Task: estimate the rev-vdW-DF2 result for CrB-type ScSi (Cmcm).
Answer: minimum Sc-Sc distance 3.298 Å, shortest scandium-silicon distance 2.753 Å and minimum Si-Si distance 2.443 Å

Q: What does r2SCAN give for Sc at the Σ9 symmetric tilt GB in fcc Cu with boundary plane (221) and tilt axis [1-10] (substitutional solute on the Cu site, 5.21 atoms nm⁻²) (remark: the solute changed the boundary's structure)?
A: The shortest Sc–Sc interatomic distance is 2.53 Å, the minimum Sc-Cu internuclear distance is 2.79 Å, the Bader charge on the scandium solute is 1.27 e and the expansion normal to the boundary relative to the clean boundary is 0.30 Å.